DFT results

MnCu4Zn5 [P4/mmm, #123] was studied in DFT-r2SCAN, where its net spin moment equals 0.00 μB/atom.

Within r²SCAN+U, CsRb2MoF6 [P21/c] is found to have a net spin moment of 0.30 μB/atom.

Within DFT-r2SCAN, Sc3Fe2Sn4 [C2/m, #12] is found to have a net spin moment of 0.00 μB/atom.

Within DFT-r2SCAN, CrMnAl4 [P4/mmm, #123] is found to have a net spin moment of 0.07 μB/atom.

Nb2Co3Ir3 [Pm] was studied in DFT-r2SCAN, where its net spin moment equals 0.00 μB/atom.

Y4Mg3Zn [P4/mmm, #123] was studied in DFT-r2SCAN, where its net spin moment equals 0.06 μB/atom.

Ce6Am4O19 [Cm, #8] was studied in DFT-r2SCAN, where its net spin moment equals 0.76 μB/atom.

Within r²SCAN+U, Ce3(BO3)2Cl3 [P63/m, #176] is found to have a net spin moment of 0.21 μB/atom.

Nb3Si(PO4)6 [R3, #146] was studied in DFT-r2SCAN, where its net spin moment equals 0.03 μB/atom.

Pa2ClF8 [C2/m] was studied in DFT-r2SCAN, where its net spin moment equals 0.09 μB/atom.

Within r²SCAN+rVV10, Ba5Ag2N [Fmmm, #69] is found to have a net spin moment of 0.08 μB/atom.

LaHfCo [P4/nmm] was studied in DFT-r2SCAN, where its net spin moment equals 0.00 μB/atom.